Cr3Ir deposited on a-HfO2 by r2SCAN with HSE06 band edges (remark: a learned potential made the glass; doubtful) => p-type Schottky barrier height 3.79 eV
FeSr on amorphous Al2O3 by r2SCAN with HSE06 band edges (remark: a learned potential made the glass; doubtful) => p-type Schottky barrier height 5.08 eV